DFT results

Crystal, Space group, Method, Remark, Formation energy referenced to the Pmmm phases of Pb4SSeTe2 and Cd4SSeTe2 [meV atom⁻¹]
Cd5Pb3S2Se2Te4, Fmmm, MS2, doubtful: it includes the strain energy of another functional's geometry, 34.93